Calculated properties

crystal, system, functional, remark, result
bare (110) face of tungsten, "reaction SiH3(NSi2H6) → SiH2(NSi2H6)* + H* at a full inhibitor layer of aniline (bound by aniline → C6H6N* + ½ H2; 2.7 per nm²), supercell area of 1.48 nm²", rev-vdW-DF2//r²SCAN+rVV10, "not checked against measurements; the inhibitors move aside, over an unknown barrier", reaction energy (from the separated reactants to the adsorbed products) -2.15 eV
amorphous HfO2 with 6.7×10¹⁴ OH/cm², "reaction Hf(NEtMe)4 → HfC12H32N4(H)* (in which the surface's O-H bond parts, with what it took from the surface in brackets; Hf(NEtMe)4 = tetrakis(ethylmethylamido)hafnium) at a full inhibitor layer of trimethoxy(propyl)silane (bound by Si(nPr)(OMe)3 + H* → SiC5H13O2* + CH4O; 2.5 per nm²), in-plane cell area 1.19 nm², pressure of the gas 10 Pa", transition-state theory on optB88-vdW//r²SCAN+rVV10, "not checked against measurements; an unconfirmed saddle; one patch of a glass that a learned potential made; other bonds change too; the product can fall back, so it assumes a further step that takes 1 s; with estimated vibrations", "log10 of the net rate per site in s⁻¹, ignoring competing reactions (250 °C) -18.3; log10 of the net rate per site in s⁻¹, ignoring competing reactions (350 °C) -18.3"
clean (100)-oriented TiN surface, "reaction MoCl5 → MoCl4* + Cl* at a full inhibitor layer of methanesulfonic acid (bound by MeSO3H → CH3SO3* + ½ H2; 5.6 per nm²), in-plane cell area 1.78 nm², pressure of the gas 10 Pa", transition-state theory on r²SCAN+rVV10, "not checked against measurements; from a constrained structure, not a true saddle; the adsorbed precursor is ionized, so this holds only at about one per cell; with estimated vibrations", log10 of the prefactor of the reaction from the adsorbed state in s⁻¹ (400 °C) 10.8; log10 of the rate constant of the reaction from the adsorbed state in s⁻¹ (400 °C) -24.4
"amorphous Al2O3 with 7.2 OH per nm², carrying the product of O-H* + Ru(EtCp)(dmpd) → O-Ru(EtCp)* + Hdmpd", "reaction Ru(EtCp)* + H2 → RuH(EtCp)* + H* (with that H on an atom that held the fragment), 1.11 nm² cell, gas at 10 Pa", transition-state theory on optB88-vdW//r²SCAN+rVV10, not checked against measurements; a bond of the adsorbed molecule is much longer than in the gas; one patch of a glass that a learned potential made; the slab has a lower form, "Arrhenius activation energy of the reaction from the adsorbed state (250 °C) 0.77 eV; log10 of the rate constant of the reaction from the adsorbed state in s⁻¹ (250 °C) 5.7; log10 of the forward rate per site in s⁻¹, ignoring the reverse reaction (250 °C) -4.7"
"methylated amorphous SiO2 (a model of SiOCH), with 2.8 Si-CH3 and 1.4 OH per nm²", "reaction O-H* + Co(iPr-amd)2 → O-Co(iPr-amd)* + HiPr-amd (Co(iPr-amd)2 = bis(N,N'-diisopropylacetamidinato)cobalt), 1.45 nm² cell", r²SCAN+rVV10, one patch of a glass that a learned potential made; the slab may have a lower form, "H-N distance at the transition state (a bond that the reaction forms) 1.47 Å; Co-O distance at the transition state (a bond that the reaction forms) 2.40 Å; O-H distance at the transition state (a bond that the reaction breaks) 1.08 Å; Co-N distance at the transition state (a bond that the reaction breaks, shorter of two) 1.97 Å; Co-N distance at the transition state (a bond that the reaction breaks, longer of two) 2.34 Å; lower bound on the transition state's imaginary frequency 91 cm-1"
bare (111) face of copper, "reaction [C2H2N3]* + Ru(tmm)(CO)3 → [C2H2N3]Ru(tmm)(CO)2* + CO (Ru(tmm)(CO)3 = tricarbonyl(trimethylenemethane)ruthenium) at a full inhibitor layer of 1,2,4-triazole (bound by triazole → C2H2N3* + ½ H2; 5.4 per nm²), in-plane cell area 1.48 nm², pressure of the gas 10 Pa", transition-state theory on rev-vdW-DF2//r²SCAN+rVV10, not checked against measurements; an unconfirmed saddle; with estimated vibrations, Arrhenius activation energy of the reaction from the adsorbed state (250 °C) 1.24 eV; log10 of the rate constant of the reaction from the adsorbed state in s⁻¹ (250 °C) 0.7; log10 of the reverse rate constant in s⁻¹ (250 °C) 6.4; log10 of the reaction probability per collision (250 °C) -14.0
clean (110)-oriented NiAl surface, "reaction Ru(tmm)(CO)3 → Ru(tmm)(CO)2* + CO* (Ru(tmm)(CO)3 = tricarbonyl(trimethylenemethane)ruthenium), supercell area of 0.92 nm²", r²SCAN+rVV10, -, Bader charge of the reacting Ni atom at the transition state -1.16 e; Bader charge of the reacting Ru atom at the transition state 0.38 e; Bader charge of the reacting C atom at the transition state 0.75 e
H-passivated Ge(100)-2×1 with each dimer atom bonded to one H, "reaction Ge-H* + SiHCl3 → Ge-SiHCl2* + HCl, supercell area of 1.28 nm²", ωB97M-V//r²SCAN+rVV10, not checked against measurements, reaction energy (from the separated reactants to the adsorbed products) 0.14 eV; reaction energy (from the separated reactants to the separated products) 0.39 eV; desorption energy of the gaseous product 0.24 eV
Si0.5Ge0.5(100)-(2×1):H with one H bonded to each dimer atom versus amorphous SiO2 with 4.1 OH per square nanometre, "initial uptake of (cyclopentadienyl)tris(dimethylamido)hafnium with no inhibitor, P_prec = 10 Pa", transition-state theory on HSE06-D3(BJ)//r²SCAN+rVV10 (no better than guessing on published processes), "r2SCAN+rVV10 missed its lab check on sticking probabilities; first steps on ideal surfaces, not a film's selectivity; one patch of a glass that a learned potential made; the slab has a lower form; this approach missed its lab check on selectivity", log10 of the uptake rate on H-terminated SiGe over that on SiO2 (150 °C) -1.3; log10 of the uptake rate on H-terminated SiGe over that on SiO2 (250 °C) -2.3; log10 of the uptake rate on H-terminated SiGe over that on SiO2 (350 °C) -2.9
bare (110) face of molybdenum, "MoO2Cl2 adsorbed on a full inhibitor layer of pinacolborane (bound by HBpin → BC6H12O2* + ½ H2; 2.6 per nm²), supercell area of 1.54 nm²", rev-vdW-DF2//r²SCAN+rVV10, "not checked against measurements; its electronic state is in doubt; the adsorbed precursor is ionized, so this holds only at about one per cell", molecular adsorption energy (negative if bound) -0.92 eV
amorphous Si3N4 with 4.3 NH2 and 4.3 NH per nm², "bis(ethylcyclopentadienyl)ruthenium adsorbed on a full inhibitor layer of pinacolborane (bound by HBpin + H* → BC6H12O2* + H2; 1.7 per nm²), less one molecule per cell,, 1.16 nm² cell", r²SCAN+rVV10, not checked against measurements; one patch of a glass that a learned potential made; the slab has a lower form, molecular adsorption energy (negative if bound) -1.12 eV
bare (111) face of platinum, "reaction C5H14NSi* → CH2* + C4H12NSi* at a full inhibitor layer of (dimethylamino)trimethylsilane (bound by SiMe3(NMe2) → SiC5H14N* + ½ H2; 1.8 per nm²), supercell area of 1.67 nm²", transition-state theory on optB88-vdW//r²SCAN+rVV10, r2SCAN+rVV10 missed its lab check on layers' densities and losses; the products may lie far above their lowest places; with estimated vibrations, log10 of the reverse rate constant in s⁻¹ (250 °C) 6.4